At the PET-OMAD-S (machine-learned potential) level, tetragonal SnZn2MgSe4 in No. 121 (remark: doubtful: the cell and its end members may not have kept one structure) shows an E_mix (ref. Zn3SnSe4 and Mg3SnSe4, both I-42m) of 11.92 meV per atom.
According to PBEsol, tetragonal SnZnMg2Se4 in No. 121 (remark: doubtful: the cell and its end members may not have kept one structure) has an E_mix (ref. Zn3SnSe4 and Mg3SnSe4, both I-42m) of -6.362 meV per atom.